Simulation summary

Task: estimate the ωB97M(2)//PBE0-D3(BJ) result for the gas-phase reaction InMe(OH)2 → In(OH)2 + Me (remark: not checked against measurements).
Answer: bond dissociation enthalpy (BDE) at 298 K 265.2 kJ mol⁻¹

Q: What does PBE0-D3(BJ) give for the gas-phase reaction SeMeCl → SeMe + Cl?
A: The bond dissociation enthalpy (BDE) at 298 K is 261.4 kJ mol⁻¹ and the reaction entropy at a temperature of 298 K and a pressure of 1 bar is 117 J/(mol K).

Q: What does ωB97M(2)//PBE0-D3(BJ) give for the gas-phase reaction GeMe3(vinyl) → GeMe3 + vinyl (remark: not checked against measurements)?
A: The bond dissociation enthalpy (BDE) at 298 K is 377.1 kJ mol⁻¹.

Q: What does ωB97M-V//PBE0-D3(BJ) give for the gas-phase reaction V(SiH3)Cl3 → VCl3 + SiH3 (remark: not checked against measurements; unsure, as CCSD(T) disagrees)?
A: The bond dissociation enthalpy (BDE) at 298 K is 132.5 kJ mol⁻¹, the free energy change ΔG for the reaction at 298 K, 1 bar is 88 kJ mol⁻¹, the free energy change ΔG for the reaction at 500 K, 1 bar is 56 kJ mol⁻¹ and the free energy change ΔG for the reaction at 700 K, 1 bar is 25 kJ mol⁻¹.

Q: What does ωB97M(2)//PBE0-D3(BJ) give for the gas-phase reaction Hf(NEtMe)(OMe)3 → Hf(NEtMe)(OMe)2 + OMe (remark: not checked against measurements)?
A: The bond dissociation enthalpy (BDE) at 298 K is 486.8 kJ mol⁻¹.

Q: What does PBE0-D3(BJ) give for the gas-phase reaction SiMe2F2 → SiMe2F + F?
A: The bond dissociation enthalpy (BDE) at 298 K is 654.3 kJ mol⁻¹ and the reaction entropy at a temperature of 298 K and a pressure of 1 bar is 151 J/(mol K).

Task: estimate the r2SCAN-D4//PBE0-D3(BJ) result for the gas-phase reaction Zr(NMe2)3(OSiH3) → Zr(NMe2)2(OSiH3) + NMe2 (remark: not checked against measurements).
Answer: bond dissociation enthalpy (BDE) at 298 K 343.1 kJ mol⁻¹

Q: What does ωB97M(2)//PBE0-D3(BJ) give for the gas-phase reaction AlCl2(NEtMe) → AlCl2 + NEtMe (remark: not checked against measurements)?
A: The bond dissociation enthalpy (BDE) at 298 K is 392.1 kJ mol⁻¹.

Q: What does CCSD(T)//PBE0-D3(BJ) give for the gas-phase reaction BH2(SiH3) → BH2 + SiH3 (remark: not checked against measurements)?
A: The bond dissociation enthalpy (BDE) at 298 K is 355.7 kJ mol⁻¹.

Task: estimate the ωB97M-V//PBE0-D3(BJ) result for the gas-phase reaction Mo(PhEt)(CO)3 → Mo(CO)3 + PhEt (PhEt: ethylbenzene) (remark: not checked against measurements).
Answer: bond dissociation enthalpy (BDE) at 298 K 270.1 kJ mol⁻¹, free energy change ΔG for the reaction at 298 K, 1 bar 214 kJ mol⁻¹, free energy change ΔG for the reaction at 500 K, 1 bar 174 kJ mol⁻¹ and free energy change ΔG for the reaction at 700 K, 1 bar 135 kJ mol⁻¹

Task: estimate the PBE0-D3(BJ) result for the gas-phase reaction Fe(CO)4(thf) → Fe(CO)4 + THF (thf: tetrahydrofuran) (remark: this method missed its lab check; a ground state's spin is unsure).
Answer: bond dissociation enthalpy (BDE) at 298 K 58.5 kJ mol⁻¹ and reaction entropy at a temperature of 298 K and a pressure of 1 bar 188 J/(mol K)

Q: What does CCSD(T)//PBE0-D3(BJ) give for the gas-phase reaction Pb(NMe2)2 → Pb(NMe2) + NMe2 (remark: not checked against measurements)?
A: The bond dissociation enthalpy (BDE) at 298 K is 195.2 kJ mol⁻¹.

Task: estimate the r2SCAN-D4//PBE0-D3(BJ) result for the gas-phase reaction HfCl3 → HfCl2 + Cl (remark: not checked against measurements).
Answer: bond dissociation enthalpy (BDE) at 298 K 524.2 kJ mol⁻¹

Task: estimate the PBE0-D3(BJ) result for the gas-phase reaction ZnCl2(py) → ZnCl2 + pyridine (py: pyridine) (remark: not checked against measurements).
Answer: bond dissociation enthalpy (BDE) at 298 K 106.4 kJ mol⁻¹ and reaction entropy at a temperature of 298 K and a pressure of 1 bar 144 J/(mol K)

Task: estimate the ωB97M-V//PBE0-D3(BJ) result for the gas-phase reaction B(OiPr)3 → B(OiPr)2 + OiPr (remark: not checked against measurements).
Answer: bond dissociation enthalpy (BDE) at 298 K 574.2 kJ mol⁻¹, free energy change ΔG for the reaction at 298 K, 1 bar 511 kJ mol⁻¹, free energy change ΔG for the reaction at 500 K, 1 bar 465 kJ mol⁻¹ and free energy change ΔG for the reaction at 700 K, 1 bar 419 kJ mol⁻¹

Task: estimate the ωB97M(2)//PBE0-D3(BJ) result for the gas-phase reaction HfI(NMe2)3 → HfI(NMe2)2 + NMe2 (remark: not checked against measurements).
Answer: bond dissociation enthalpy (BDE) at 298 K 418.4 kJ mol⁻¹